DFT results

1. InGaZnO4 with an amorphous structure, O atom (bonded to 2 In and 2 Zn at 1.96 to 2.25 Å), quenched structure 8, no defects: DFT-r2SCAN (remark: such values missed their lab check; a learned potential made the glass) C_Q(¹⁷O) 1.29 MHz, EFG tensor asymmetry 0.30
2. aluminum-doped ZrO2, monoclinic P21/c polymorph, 6.25% cation-site substitution, 1.56% of O sites vacant as compensation, Zr30Al2O63 SQS supercell, one configuration, matched to the polar phase's (001) plane at +2% biaxial strain, own lowest-energy orientation: r2SCAN+rVV10 (remark: not checked against measurements) mean static relative permittivity at constant strain 19.1, low-frequency clamped dielectric constant normal to the film, long and twofold axes in-plane 21.5, mean optical dielectric constant 4.74, minimum principal value of the static relative permittivity tensor at fixed strain 16.2, median principal value of the static relative permittivity tensor, constant strain 19.3, largest principal static dielectric constant at fixed strain 21.7
3. antiparallel bilayer of HfS2 on GaS sliding from AbbA BaC to AbbA CbA stacking, stacking order: bottom → top, anions: uppercase, in-plane lattices: strained to match: rev-vdW-DF2 (remark: not checked against measurements) lattice constant 3.608 Å, change in the electrostatic potential step (top vacuum minus bottom vacuum) -17.0 mV, out-of-plane 2D switchable polarisation (magnitude of ΔPz/2) 0.075 pC/m
4. Si3N4(0001) (β phase, NH2: 6.0 nm⁻², NH: 6.0 nm⁻²), surface N atom (bonded to 2 Si, and to Si of the adsorbate; 1.4 Å below the adsorbate-free surface's top heavy atom) beside the adsorbed product of the step N-H* + N-SiHCl2* → (N)2SiHCl* + HCl (earlier: SiHCl3 binds at N-H and loses Cl as HCl), at a coverage of 0.67/nm²: r2SCAN+rVV10 (remark: the product may have lower forms) shortest N-Si bond distance 1.75 Å, d_max(N–Si) 1.76 Å, interatomic distance of the N-Si bond (substrate to adsorbate) 1.74 Å
5. the aqueous cleavage of the Si-Si bond of Si(SiH3)F2-SiH3 (a cluster model of silicon) by HF2⁻, 3 further explicit waters, etchant at 1 mol/L, associative path: ωB97M-V/C-PCM//B3LYP-D4 (remark: this method missed its lab check) Gibbs free energy barrier at 25 °C (largest rise from the reactants or any preceding minimum) 66.1 kJ mol⁻¹, log10(k_Eyring/s⁻¹) per bond at 25 °C with 1 mol/L etchant 1.2
6. single Rh atom on freestanding pristine monolayer HfSe2 in the 1T phase: HSE06+rVV10 on r2SCAN+rVV10 geometries (remark: the same calculation in r2SCAN+rVV10 missed its lab check; may not be converged) ETS − E_free atom for penetration through the sheet -2.19 eV
7. antipolar orthorhombic Pbca HfO2 with a silicon cation fraction of 6.25%, Hf30Si2O64 SQS supercell, one configuration, matched to the polar phase's (111) plane at +2% biaxial strain, own lowest-energy orientation: DFT-PBEsol (remark: not checked against measurements; the polar phase is strongly distorted) ΔE vs. polar Pca21 film 40.5 meV per formula unit
8. amorphous oxide of In and Ga in the atomic ratio 1:2, In atom (bonded to 5 O; 3.14 Å from the defect) at an O vacancy holding two H (charge +2; as one H on metal and a hydroxyl; the missing O was bonded to 1 In and 2 Ga; nearest metals Ga at 1.8 Å, In at 2.1 Å, Ga at 2.2 Å, In at 3.3 Å and Ga at 3.6 Å): DFT-r2SCAN (remark: such values missed their lab check, which had only other elements; a learned potential made the glass; the structure isn't a minimum in HSE06) C_Q(¹¹⁵In) -213 MHz, EFG tensor asymmetry 0.06
9. monoclinic hafnium dioxide (P2_1/c), Co incorporated on the Hf sublattice, charge +2, spin 3/2, about C1 symmetry, nucleus: O with 1 Co at 1.84 Å and 2 Hf at 2.11 to 2.15 Å, 1.84 Å from the atom with the most spin: DFT-HSE06 (remark: a lower, rearranged state exists; the ground state is unsure) atomic p spin population ρp (PAW sphere) 0.018 electrons
10. solid Ti(C11H20N3)(iPr-guan)(NMe2)2 (C11H20N3 has SMILES CC(C)(C)n1ccn(C(C)(C)C)c1=[N-]), molecular solid, SG P212121, 4 f.u./primitive cell: rev-vdW-DF2 mass density 1.151 g/cm³, smallest unit cell dimension 11.248 Å, lattice constant along the cell axis of intermediate length 14.303 Å, lattice constant along the longest cell axis 17.963 Å
11. gaseous ZnMe2(thf), name: dimethyl(tetrahydrofuran)zinc: B2GP-PLYP-D3(BJ)//ωB97X-D3(BJ) (remark: not checked against measurements) vertical ionisation energy (VIE) 8.68 eV, adiabatic IP 7.58 eV
12. beta-gallia, Cl incorporated on the O sublattice, O_3c site (2 oct. Ga nearest neighbors), charge +1 e, defect conc. 1E20/cm³, w/o free-carrier scattering, directional avg.: HSE06 (partly with r2SCAN force constants) + T-matrix and Boltzmann transport (remark: the same calculation in r2SCAN missed its lab check on dopants that give free carriers) κ_lat at 300 K with the defects modeled as pure mass disorder 16.1 W/(m K)
13. amorphous InGaZnO_x (In/Ga/Zn molar ratio 2/3/1), 12 O atoms (those within 4 Å of the defect) at an O vacancy (charge 0; the missing O was bonded to 1 In and 2 Ga; nearest metals In at 1.4 Å, Ga at 2.0 Å, Ga at 2.5 Å, Zn at 3.5 Å and Ga at 3.5 Å): DFT-r2SCAN (remark: not checked against measurements; a learned potential made the glass) average defect-induced change in the initial-state O 1s binding energy of the same atoms 0.03 eV
14. clean TiN(100) surface, inhibitor layer of aniline (bound by aniline → C6H6N* + ½ H2), 1.78 nm² surface unit cell: optB88-vdW//r2SCAN+rVV10 (remark: r2SCAN+rVV10 missed its lab check on layers' densities and losses; its electronic state is in doubt) saturation packing density, limited by available sites or by a loss of over 0.7 eV in energy gain relative to the first molecule 4.5 molecules per nm²
15. reaction of aqueous OH⁻ with Si(SiH3)3-F (a cluster model of Si after halogen etching) that breaks the Si-F bond, 3 additional explicit H₂O, etchant at 1 mol L⁻¹, associative reaction path: ωB97M-V/SMD//B3LYP-D4 (remark: this method missed its lab check; rough, as its top isn't a saddle) gas-phase electronic contribution to ΔG‡ at 25 °C -94.3 kJ mol⁻¹, continuum solvation contribution to ΔG‡ at 25 °C 53.0 kJ mol⁻¹, zero-point energy contribution to the Gibbs free energy of activation at 25 °C 8.0 kJ mol⁻¹, thermal enthalpy contribution to ΔG‡ at 25 °C 0.8 kJ mol⁻¹, −TΔS‡ at 25 °C 51.8 kJ mol⁻¹
16. otherwise H-covered Si(110), reaction F* + H* → HF(g) (recombinative desorption) at two bonded surface atoms (Si-F and Ge-H), 1.25 nm² cell: RPBE//r2SCAN+rVV10 (remark: r2SCAN+rVV10 missed its lab check on barriers) barrier height ΔE‡ 2.61 eV, reverse barrier from the adsorbed products 0.33 eV, effective barrier with desorption included (largest climb from any state to a later one along the reaction path) 2.61 eV
17. AlH3(NMe3) adsorbed on bare Cu(111), non-dissociative adsorption, θ = 1.14 nm⁻²: rev-vdW-DF2 (remark: the same calculation in r2SCAN+rVV10 missed its lab check; at best metastable, as a reacted form is lower in r2SCAN+rVV10) adsorption energy (negative if bound) -1.54 eV
18. Cl/Al(110) with 4.4 Cl atoms nm⁻² adsorbed on the originally clean surface, reaction Cl(g) → Cl(surface), surface unit cell of 0.90 nm²: RPBE//r2SCAN+rVV10 (remark: r2SCAN+rVV10 missed its lab check) integral reaction energy at this coverage, averaged from zero coverage -3.35 eV
19. amorphous Al2O3 surface with an OH density of 7.2 nm⁻², Mo(CO)6 adsorbed on a full inhibitor layer of butanoic acid (bound by nPrCOOH + OH* → C4H7O2* + H2O; 4.5 per nm²), 1.11 nm² surface unit cell: ωB97M-V//r2SCAN+rVV10 (remark: not checked against measurements; one patch of a glass that a learned potential made; the slab has a lower form) non-dissociative adsorption energy (negative if bound) -0.54 eV
20. the gas-phase ion-pair formation e⁻ + GeH2(C2H4) → GeH2⁻ + C2H4⁺ + e⁻: r2SCAN-D4//ωB97X-D3(BJ) (remark: not checked against measurements) 0 K thermochemical limit for the reaction 9.88 eV
21. gas-phase reaction SnCl4(py) → SnCl4 + pyridine, py: pyridine: PBE0-D3(BJ) Sn-N bond length to the leaving ligand in the reactant 2.362 Å, total WMBO to the leaving ligand 0.34, relaxed bond force constant k_relaxed for the bond that dissociates 63 N/m, q_Bader(leaving ligand) in the reactant 0.14 e, De to unrelaxed fragments 128 kJ mol⁻¹
22. Ni:HfO2 in the antipolar Pbca phase, 9.38 cation% Ni, with compensating V_O on 4.69% of O sites, fully relaxed, single Hf29Ni3O61 SQS: HSE06 on r2SCAN+rVV10 geometries (remark: not checked against measurements; an electronic state is unsure) E_HOMO − E_HOMO(polar Pca2_1 phase), anion-aligned -0.26 eV, ΔEC relative to the polar Pca21 phase (aligned at the anions) -0.32 eV
23. Er-doped tetragonal (P42/nmc) ZrO2 with Er on 18.8% of cation sites and compensating vacancies on 4.69% of O sites, fully relaxed, single Zr26Er6O61 SQS: r2SCAN+rVV10 (remark: nearer to cubic than to tetragonal) effective coordination number of erbium 7.8, average bond length lav of Er 2.314 Å, effective coordination number of zirconium 6.8, average bond length lav of Zr 2.156 Å, effective coordination number of oxygen 3.6, average bond length lav of O 2.180 Å
24. aqueous equilibrium [Ti(H2O)7]⁴⁺ + Cl⁻ ⇌ [TiCl(H2O)5]³⁺ + 2 H2O: DLPNO-CCSD(T)/CBS//B3LYP-D4 plus ωB97M-V/SMD solvation with no outer waters (remark: the same calculation in ωB97M-V/SMD missed its lab check; the method's mean absolute error on like measurements is 9.5 log units) common logarithm of the equilibrium binding constant at 25 °C 24.8
25. wurtzite AlN with Ca on 4.17% of the cation sites and O on 4.17% of the anion sites, stress-free, one quasi-random Al46Ca2N46O2 cell, uniform polarization reversal through the layered hexagonal structure: r2SCAN+rVV10 (remark: not checked against measurements) switching barrier Eb 214.5 meV per formula unit, E_reversed − E_initial (dopants fixed in place) 3.3 meV per formula unit, switched charge density along c divided by two (Ps) 129.2 μC cm⁻²
26. BuSH adsorbed on amorphous Si2N2O with 1.7 NH2, 3.4 OH and 3.4 NH per nm², coverage 0.85 per nm², intact: HSE06-D3//r2SCAN+rVV10 (remark: not checked against measurements; one small patch, and a learned potential made the glass; the surface is metastable, as it has a lower form) adsorption energy (negative if bound) -0.78 eV
27. surface reaction between Zn(C2H5)2* and MoO2I2* giving Zn(C2H5)2I* and MoO2I* on molybdenum (110): optB88-vdW//rev-vdW-DF2 (remark: the same calculation in rev-vdW-DF2 missed its lab check; only an estimate, as no saddle converged; a reactant or product has no intact minimum) ETS − EIS, with the reactants adsorbed separately as the initial state 1.05 eV
28. [Fe(NH3)(H2O)5]²⁺(aq), high-spin octahedral, S = 2: ωB97M-V/SMD//B3LYP-D4 with no outer waters HOMO eigenvalue -8.852 eV, E_LUMO (possibly a diffuse state) 0.347 eV, continuum solvation energy -866.8 kJ mol⁻¹, μ (center-of-mass origin) 2.15 D
29. electron-impact ion-pair formation from gas-phase IrI2 giving IrI⁺ and I⁻: ωB97M-V//ωB97X-D3(BJ) (remark: not checked against measurements) 0 K thermochemical limit for the reaction 8.32 eV
30. CuCl2 (001) surface, reaction Cu(PMe3)* + PMe3(g) → Cu(PMe3)2* at a top Cu atom (originally bonded to 4 Cl), surface unit cell of 1.67 nm²: HSE06-D3(BJ)//r2SCAN+rVV10 (remark: not checked against measurements; a lower magnetic state may exist; a state may be metastable; a structure isn't fully relaxed; another spin state is close in energy; includes a change of distant moments; its electronic state is in doubt) energy change on ligand uptake -0.59 eV
31. gaseous SiFClI, name: chlorofluoroiodosilyl radical: binary-encounter-Bethe (BEB) theory on Hartree-Fock orbitals with an ωB97M-V threshold (remark: not checked against measurements) 10 eV total electron ionisation (EI) cross-section 0.140 Å², 12 eV total electron ionisation (EI) cross-section 0.718 Å², 15 eV total electron ionisation (EI) cross-section 2.24 Å², 20 eV total electron ionisation (EI) cross-section 4.89 Å², 30 eV total electron ionisation (EI) cross-section 8.40 Å², 50 eV total electron ionisation (EI) cross-section 11.0 Å²
32. H atom transfer from adsorbed CH2CNH to the Al-terminated RuAl(100) surface, leaving CH2CN*: RPBE//rev-vdW-DF2 ETS − EIS, with the adsorbed reactant as initial state 1.66 eV, ETS − E(gas-phase reactant) -0.11 eV